First-principles data

Formula	Symmetry	Theory	Result
CuZr₄As	#124	r2SCAN	quadrupole coupling size (Cu) 17.9 MHz; highest NQR line (Cu) 8.93 MHz; field gradient Vzz (As) 18.3 ×10²¹ V/m²; field gradient's asymmetry (As) 0.00; quadrupole coupling size (As) 138 MHz; highest NQR line (As) 68.8 MHz
La2InGa2	Cmmm	r2SCAN	resistivity times mean free path along worst axis 33.2 ×10⁻¹⁶ Ω m²
ordered Cs₀.₅K₀.₅ClO₄	#166	r2SCAN	formation energy -0.7 eV per atom
Sc12ZrAl3	P4/mmm	r2SCAN	electrons outside the atoms per formula unit 0.57